Computed values

r2SCAN on HSE06 geometries predicts that Ga on Al's site next to N on O's site in θ-Al2O3 (space group C2/m) (charge 0, spin 1/2, on the Al site with 4 O at a mean 1.77 Å and the O site with 3 Al at a mean 1.79 Å, about C1 symmetry, nucleus: N with 2 Al at 1.82 to 1.90 Å and 1 Ga at 1.85 Å, part of the defect and with the most spin) has a ¹⁴N nuclear quadrupole coupling constant of 5.00 MHz and a N↑ − N↓ in the atom's Voronoi cell of 0.845 electrons.